Calculated properties

At the PBEsol ΔSCF on HSE06 geometries level, a Ga atom (bonded to 5 O at 1.91 to 2.01 Å; 3.7 Å from the defect's centre; 0.6 Å into the amorphous InGaZnO4 from the interface) at a Ga vacancy with added 2 H (charge -1; 2.3 Å into the amorphous InGaZnO4 from the interface) in a stack of amorphous InGaZnO$_{4}$ capped with amorphous Al$_{2}$O$_{3}$ (remark: atoms' shifts narrowly missed their lab check; one small model of the interface; includes a wider rearrangement of the stack; an unsure alignment; the passivant doesn't stay bonded at the defect) shows a Ga 2p BE shift (reference: mean peak position inside the amorphous InGaZnO$_{4}$, defect absent) of -0.33 eV, a Ga 2p initial-state shift with respect to the average binding energy in the interior of the amorphous InGaZnO$_{4}$ without the defect of -0.48 eV and a final-state shift ΔE$_{FS}$(Ga 2p) vs. the mean line inside a-InGaZnO$_{4}$ without the defect of 0.15 eV. At the LAK ΔSCF on r2SCAN geometries level, a Ga atom (with a share of the trapped electrons; neighbours O at 1.86, 1.87 and 1.92 Å; nearest metal Ga at 2.62 Å; 1.56 Å from the defect) at an O vacancy (charge 0; the missing O was bonded to 3 Ga and 1 Zn; nearest metals Ga at 1.6 Å, Ga at 1.7 Å, Ga at 2.1 Å, Zn at 2.4 Å and Ga at 3.1 Å) in amorphous Ga-Zn oxide (Ga:Zn = 1:2) (remark: not checked against measurements; a learned potential made the glass) shows a gallium 2p core-level binding energy minus its mean value in the film without defects of -0.24 eV.